Computed values

Within PBEsol, the (110) surface plane of rock-salt TiN [Fm-3m] (7.4 Å film) is found to have a specific surface energy of 3.05 J m⁻².
LuScSbBi [R3m] was studied in PBE (remark: without LO-TO splitting), where its maximum zone-center phonon frequency (no LO-TO splitting) equals 207 cm⁻¹.
The (11-20) surface plane of ordered SnSe0.5Te0.5 [R-3m] (8.7 Å film) was studied in PBEsol, where its calculated band-gap energy equals 0.51 eV.
Within PBE+D3, a sheet of ZnI2O6 [P3] (1 layer) (remark: doubtful) is found to have an EA of 1.77 eV.
Within PBEsol, the neutral cadmium vacancy (VCd) (next to 4 Se) in Zn2Cd2Se3Te [P3m1] (32-atom cell, from the pure elements) is found to have an E_f of 2.86 eV.
The (0001) surface plane of hcp Ag [P63/mmc] (9.4 Å film) was studied in PBEsol, where its average distance from each atom to its closest neighbor equals 2.849 Å, its z_max − z_min of the slab's atomic positions equals 7.020 Å and its shortest nearest-neighbor distance equals 2.849 Å.
Zinc replacing bismuth (ZnBi) (4-fold site) in a sheet of Bi2OS2 (1 in 8) was studied in HSE03 (remark: doubtful: the run may have ended in a false, metastable or unconverged electronic or spin state), where its vacuum work function equals 5.33 eV.
A (111) film of Al (about 12 Å thick, with Ti for the outermost Al) was studied in r2SCAN, where its vacuum work function equals 4.39 eV.
Within PET-OMat-S (machine-learned potential), the neutral arsenic vacancy (VAs) (next to 1 B) in AlBAs2 [R3m] (28-atom cell, from the pure elements) is found to have an E_f of 1.52 eV.
Nickel replacing iron (NiFe) in KFeSe2 [C2/c] (1 in 8) was studied in r²SCAN+rVV10, where its net magnetic moment of the simulation cell (spin only) equals 2 Bohr magnetons and its maximum site-projected spin moment equals 3.330 Bohr magnetons.
Within r2SCAN, neutral antisite carbon on the aluminum sublattice (CAl) in Zr5Al2C3 [C2/m] (30-atom cell) is found to have a density of states within about 0.4 eV of the Fermi energy of 0.323 states/eV per atom.
The (111) surface plane of K2MoCl6 [Fm-3m] (11.2 Å film) was studied in PBEsol, where its vacuum work function equals 5.14 eV.